DFT results

La5Pb3Sb (space group P63/mcm) by r²SCAN => free-carrier plasma frequency 0.75 eV, r.m.s. Fermi speed 1.73 ×10⁵ m/s, ρλ 166 ×10⁻¹⁶ Ω m², lowest plasma frequency ωp 0.66 eV, maximum plasma frequency 0.90 eV, ρλ product along the best axis 130 ×10⁻¹⁶ Ω m²
C12H12BiBr3N2 (space group P-1) by r2SCAN+rVV10 => number of electrons in occupied 2p states per N atom 3.6, mean energy of the filled nitrogen 2p states measured from the valence band edge -4.52 eV, number of electrons in occupied 1s states per H atom 0.7, mean energy of the filled hydrogen 1s states measured from the valence band edge -5.59 eV, number of electrons in occupied 2p states per C atom 2.9, mean energy of the filled carbon 2p states measured from the valence band edge -4.88 eV
BeSr2O3 (space group Cmce) by r2SCAN shifted to the HSE06 gap => direct absorption edge (α = 1 μm⁻¹) 5.84 eV, calculated offset of the absorption onset above the band gap 0.34 eV, direct absorption edge (α = 10 μm⁻¹) 6.14 eV, absorption coefficient at 589 nm from direct transitions 0.00 per μm, ideal PCE at 0.5 μm absorber thickness (direct transitions only) 0.0 %
ZnGeO3 (space group C2/c) by r²SCAN => hull distance 35 meV atom⁻¹, cohesive energy Ec 4.51 eV/atom, density 5.53 g/cm3